Within HSE06 ΔSCF on r2SCAN+rVV10 geometries, an F atom (bonded to C, and to Hf of the surface) of intact adsorbed CHF3 on surface-hydroxylated m-HfO2(-111) (2.3 OH_t and 2.3 OH_br per nm²) (surface concentration Γ = 0.76 nm⁻²) (remark: its lab check passed, but had no case like this) is found to have a F 1s binding energy (referenced to the vacuum level of the adsorbate-free surface, calibrated to one measured line) of 693.37 eV.
Interstitial Mo in α-SnO (P4/nmm) was studied in DD-RSH-CAM, where its nearest-neighbour distance dNN of Mo (neighbour: O), charge +1 equals 2.06 Å and its nearest-neighbour distance dNN of Mo (neighbour: O), charge 0 equals 2.06 Å.
Within ωB97X-D3(BJ), gaseous MoCl2(OMe) (name: dichloro(methoxo)molybdenum) is found to have a zero-point vibrational energy (ZPVE) of 1.204 eV, a minimum harmonic frequency ω_min of 69 1/cm and a maximum harmonic vibrational wavenumber of 3149 1/cm.
The reaction MoCl5 → MoCl4* + Cl* (dissociative adsorption) on clean Ti(0001) (1.19 nm² surface cell) was studied in r2SCAN+rVV10 (remark: this method missed its lab check on barriers; r2SCAN+rVV10's magnetism here may be an artefact), where its Ea (relative to the adsorbed state) equals 0.11 eV, its ΔE‡ measured from the infinitely separated reactants equals -8.75 eV and its reverse reaction barrier equals 2.00 eV.
Within transition-state theory on ωB97M-V//r2SCAN+rVV10 with a CCSD(T) cluster correction, the reaction O-Sn(NMe2)3* + H2O → O-Sn(NMe2)2(OH)* + HNMe2 (co-reactant's ligand exchange; following O-H* + Sn(NMe2)4 → O-Sn(NMe2)3* + HNMe2; the grafted Sn is bonded to one O of the surface) on silanol-terminated SiO2(101) in the α-cristobalite structure, αOH = 4.9 OH/nm² (single silanols only) (1.63 nm² surface cell) (remark: r2SCAN+rVV10 missed its lab check on barriers; a barrierless path may exist; a lower path may exist; the products lie above the transition state) is found to have a log10 r (r in s⁻¹ per free site), from the gas phase at 1 Torr and 200 °C of 4.5, a log10 r (r in s⁻¹ per free site), from the gas phase at 1 Torr and 300 °C of 4.0, a log10 r (r in s⁻¹ per free site), from the gas phase at 1 Torr and 400 °C of 3.6, a log10 of the surface reaction rate constant in s⁻¹, starting from the adsorbed state, at 100 °C of 7.2, a log10 of the surface reaction rate constant in s⁻¹, starting from the adsorbed state, at 200 °C of 8.2 and a log10 of the surface reaction rate constant in s⁻¹, starting from the adsorbed state, at 300 °C of 8.8.
Within r²SCAN, Os on the Si site (Os_Si) in beta-Si3N4 (lowest-energy configuration for each charge state) (remark: not checked against measurements) is found to have a V_rel (q = -1, EF = VBM) of 8.0 Å³ and an Ω_rel for q = -1 with EF at the conduction-band minimum of 5.7 Å³.
Mo on the Si site (Mo_Si) in HfSiO4 (I41/amd) was studied in DD-RSH-CAM, where its full width at half maximum of the emission band at 300 K for electron capture at charge +1 equals 0.85 eV.
Within ωB97M-V/SMD//B3LYP-D4 with no outer waters, the aqueous equilibrium [CeF5(H2O)2]⁻ + F⁻ ⇌ [CeF6]²⁻ + 2 H2O (remark: this method missed its lab check; the method's mean absolute error on like measurements is 8.1 log units) is found to have a log stability constant (log₁₀ K) at 25 °C of 15.1 and a standard Gibbs energy of reaction (ΔrG°) at 25 °C of -86.5 kJ/mol.
the reaction cyclo[CH2CH2CH2CH2CH2]* → cyclo[CH2CH2CH2CH2CH]* + H* on Co(0001) was studied in harmonic transition-state theory on r2SCAN+rVV10//rev-vdW-DF2 (remark: the same calculation in rev-vdW-DF2 missed its lab check on barriers), where its log10 of the forward rate coefficient in s⁻¹ at 200 °C equals 3.8, its log10 of the forward rate coefficient in s⁻¹ at 300 °C equals 5.2, its log10 of the forward rate coefficient in s⁻¹ at 400 °C equals 6.3, its common logarithm of the rate constant of the back reaction in s⁻¹ per site, at 300 °C and unit coverages equals 4.3 and its common logarithm of the reaction probability per molecule striking the surface from the gas at 300 °C equals -5.3.
one Nb atom on a free-standing graphene membrane with a F-terminated nanopore made by removing one six-membered ring, with 6 rim atoms bearing one F each was studied in rev-vdW-DF2 on r2SCAN+rVV10 geometries (remark: the same calculation in r2SCAN+rVV10 missed its lab check), where its energy at the top of the pass-through barrier, relative to the atom far from the sheet equals -1.59 eV and its transition-state energy for passing through the sheet, relative to an adatom on the pristine sheet equals -0.12 eV.
Within scalar-relativistic r2SCAN, the Ar + Te system (two neutral atoms in free space) (lowest-energy state found, μ > 0 for Te(δ+) polarity) is found to have a dipole at 3.25 Å internuclear separation of -0.47 D and a dipole at 3.5 Å internuclear separation of -0.28 D.
a Si-site vacancy near SiO2 on Si(001), model #3 (depth 3.3 Å in Si (interface 2), site coordinated by 4 Si) was studied in HISS (remark: one site in one model; the defect moves or rebonds away from this site; a nearby site is lower; a lower state of another sort isn't counted; the same calculation in HSE06 missed its lab check), where its +1/-2 trap level above the silicon valence band edge equals 1.26 eV.
Within r2SCAN+rVV10, a shorted capacitor of wurtzite Al0.67Sc0.33N (0001) between Al(111) electrodes (8 cation planes thick, ordered alloy with zigzag chains of the rarer cation, fcc Al strained to fit the film, abrupt single-domain model, with 1/3 O added for each outermost cation at its top interface) (remark: not checked against measurements; an electrode reconstructed) is found to have a difference in average electron barrier height of the two interfaces (polarization up minus down) of -0.63 eV, a net energy change on reversing the polarization from down to up of -0.14 J/m² and a first-order estimate of the voltage applied to the top electrode for equal stability of both polarities of 0.07 V.
HBr adsorbed at the bare (110) facet of NiAl (1.08 intact molecules per nm²) was studied in r2SCAN+rVV10 (remark: this method missed its lab check; at best metastable, as a reacted form is lower in r2SCAN+rVV10), where its Ead (negative values indicate attraction to the surface) equals -0.29 eV.
the gas-phase ligand exchange MoH2Cp2 + Al(CH3)2Cl → MoHCp2Cl + AlH(CH3)2 was studied in PBE0-D3(BJ)//ωB97X-D3(BJ) (remark: not checked against measurements), where its 298 K reaction enthalpy equals 112.5 kJ/mol.
Within transition-state theory on rev-vdW-DF2//r2SCAN+rVV10, MoO2Br2 adsorbed on a-TiO2 (4.1 OH/nm²) (1.46 nm² supercell, gas pressure 10 Pa) (remark: not checked against measurements; one patch of a glass that a learned potential made) is found to have a log10 of the equilibrium fractional coverage of the molecular (non-dissociated) precursor state at 250 °C, ignoring its reactions of -5.8.
AgBi6S9 (C2/m) (r2SCAN cell and atomic positions, with c > a > b) was studied in r2SCAN+SOC (remark: without dispersion, so weakly bound layers or chains may lie too far apart), where its resistivity scaling figure of merit ρλ (constant-λ approximation, from orientation-averaged σ) equals 84.9 ×10⁻¹⁶ Ω m².
the Ni + Pd system (two neutral atoms in free space) (head-on approach along the lowest potential curve found, at the stated c.m. energy) was studied in scalar-relativistic CCSD(T) (remark: not checked against measurements), where its r_min(E = 1 eV) equals 1.771 Å, its r_min(E = 3 eV) equals 1.676 Å, its r_min(E = 10 eV) equals 1.504 Å, its r_min(E = 30 eV) equals 1.296 Å, its r_min(E = 100 eV) equals 1.048 Å and its r_min(E = 300 eV) equals 0.820 Å.
An In atom (neighbours O at 2.08, 2.10, 2.20, 2.21, 2.24 and 2.35 Å; nearest metal In at 3.15 Å; 4.95 Å from the defect) at an O vacancy (charge +1; the missing O was bonded to 3 Ga; nearest metals Ga at 1.9 Å, Ga at 2.2 Å, Ga at 2.2 Å, Ga at 3.3 Å and In at 3.3 Å) in amorphous In-Ga-O with In:Ga = 1:1 was studied in LAK on r2SCAN geometries (remark: a learned potential made the glass; it may ionize in a larger cell; this form is never the stable one in HSE06), where its s-channel spin population in the atom's projector augmented-wave sphere equals 0.004 electrons, its l = 1 projected spin population in the atom's PAW augmentation sphere equals 0.003 electrons and its net spin of d character in the atom's projector augmented-wave sphere equals 0.001 electrons.
rutile TiO2 codoped with 1 Al_Ti and 1 Ta_Ti per 8 f.u. (lowest-energy configuration found, (110) film under 0% biaxial strain, space group Cm, ideal rutile axes with a ≤ b, single domain at 0 K and constant strain) was studied in r2SCAN+rVV10 with PBEsol's Born charges and ε∞ (remark: this method missed its lab check; for one orientation of the dopants; seems to include a switch that may be irreversible; the cell is polar, so this may be a frozen ferroelectric's response; undoped rutile TiO2 comes out much too soft), where its effective dielectric constant perpendicular to the film plane over a ±1 MV/cm field range equals 203, its electric-field-induced polarisation at 1 MV/cm along the stiffer of the two film-normal directions equals 12.86 μC/cm2 and its out-of-plane energy storage density at 1 MV/cm (stiffer polarity) equals 6.47 J/cm³.
CH3CCHCCH* dissociation to CH2CCHCCH* + H* on the IrAl(110) surface exposing both Al and Ir was studied in r2SCAN+rVV10//rev-vdW-DF2 (remark: not checked against measurements), where its ΔE of reaction with adsorbates at infinite separation equals 0.08 eV.
Within detailed balance with unit sticking on r2SCAN+rVV10//rev-vdW-DF2, SiI4* on Si-terminated Mo5Si3(110) (remark: the same calculation in rev-vdW-DF2 missed its lab check on binding energies) is found to have a lg(k_des/s⁻¹) at T = 200 °C of -10.1, a lg(k_des/s⁻¹) at T = 300 °C of -5.3 and a lg(k_des/s⁻¹) at T = 400 °C of -2.1.
Within LDA, polar orthorhombic (Pca21) HfO2 with N on 3.12% of the anion sites and F on 3.12% of the anion sites (stress-free, Hf32O60N2F2 cell) (remark: not checked against measurements) is found to have an average ion-clamped dielectric constant ε∞ of 5.19.
Within rev-vdW-DF2, the reaction Ti(CH3CH(CH3)O)3* → Ti(CH3CH(CH3)O)2* + CH3CH(CH3)O* on Al-terminated γ-TiAl(110) (remark: this method missed its lab check; the program warned about an electronic state) is found to have an activation energy (Ea) relative to the adsorbed reactant state of 0.93 eV.